Calculated properties

optPBE-vdW gives a (110) film of Cr3Pd2 (about 8 Å thick, with Ta for the outermost Cr) a net spin moment of 0.08 μ_B/atom.

DFT-PBEsol predicts that Ti$_3$Pd$_2$(1 0 1) in P4/mmm (8.4 Å film) has a net spin moment of 0.26 μ_B/atom.